DFT results

formula & symmetry & system & theory & result \\
\hline
Al3TaTi2 & Pmmm, no. 47 & biaxially strained by +3% in the (100) plane & LDA & density of states within about 0.2 eV of the Fermi level 0.727 states/eV per atom \\
B2FeNi & Imma, no. 74 & +4.5% (001) biaxial strain, out-of-plane dimension fixed & PBEsol & density of states within about 0.2 eV of the Fermi level 0.473 states/eV per atom; spin polarisation near the Fermi level -51.21 %; largest spin moment on one atom 0.947 μB; energy relative to the unstrained cell 57.75 meV/atom; mean in-plane stress, positive in tension 23.88 GPa \\
GeSe2 (germanium diselenide) & P-3m1, no. 164 & - & rev-vdW-DF2 & density of states within about 0.2 eV of the Fermi level 0.318 states/eV per atom; mean Fermi velocity 3.342 10⁵ m/s \\
IrPt3Si4 & Pm, no. 6 & - & r2SCAN & density of states within about 0.2 eV of the Fermi level 0.219 states/eV per atom \\